| Crystal | Case | Theory | Remark | d_min(Ti_ads-Mo_surf) [Å] |
|---|---|---|---|---|
| TiCl4 adsorbate on the clean (110) surface of molybdenum | coverage 0.89 per nm², intact | rev-vdW-DF2 | partly dissociated, with a bond stretched by over 18%; at best metastable, as a reacted form is lower in r2SCAN+rVV10 | 2.56 |